Computed values

r2SCAN molecular dynamics predicts that the recoil ejection of TiO from the surface of initially bare TiN(100), then modified (N replaced by 2 O: 1.4 per nm²) (kick along the outward normal to the group TiO as a whole, which has 4 Ti-N and 1 Ti-O bonds to the surface and whose Ti lies 1.65 Å below the highest atom, 0.71 nm² cell at 0 K, one trajectory after a recoil of 7.51 eV) has a magnetic moment within the TiO's atomic spheres (at 170.93 fs) of 1.13 μB.